1. wurtzite aluminum nitride, molybdenum on the aluminum site, charge +1, spin 1, about C3v symmetry, nucleus: Al with 4 N at 1.86 to 1.92 Å, 3.0 Å from the atom with the most spin, mean of 3 alike: DFT-HSE06 (remark: the isotropic part lacks core polarization) a_iso(²⁷Al) 15.2 MHz, ²⁷Al anisotropic hyperfine constant b (A∥ = a + 2b) 1.03 MHz
2. alpha-alumina, pair made of gallium on the aluminum site and chlorine on the oxygen site, charge +2, spin 1/2, about C1 symmetry, nucleus: Al with 6 O at 1.83 to 1.98 Å, 1.94 Å from the atom with the most spin: PBEsol on HSE06 geometries (remark: the isotropic part lacks core polarization) a_iso(²⁷Al) -10.8 MHz, ²⁷Al anisotropic hyperfine constant b (A∥ = a + 2b) 0.63 MHz